First-principles data

| Formula | System | Functional | Result |
|---|---|---|---|
| Mo(NH2)F5 + NH3 → Mo(NH2)2F4 + HF protolysis transition state in the gas phase | reaction path with spin multiplicity 1 | ωB97X-D3(BJ) | bond-breaking Mo···F distance 2.59 Å; order of the breaking molybdenum-fluorine bond from Mayer analysis 0.27; bond-breaking H···N distance 1.51 Å; order of the breaking hydrogen-nitrogen bond from Mayer analysis 0.20; incipient Mo–N bond distance 2.06 Å; MBO(Mo···N) for the bond being formed 0.94 |
| the gas-phase protolysis MoHCp2F + HF → MoCp2F2 + H2 | - | ωB97X-D3(BJ) | length of the newly formed Mo–F bond in the first product 1.98 Å; Mayer bond index for the Mo-F bond formed in the first product 0.74; Hirshfeld partial charge on the Mo atom of the first product 0.60 e; length of the hydrogen–hydrogen bond formed in the second reaction product 0.76 Å; H–H Mayer bond order (newly formed bond, second product) 1.00 |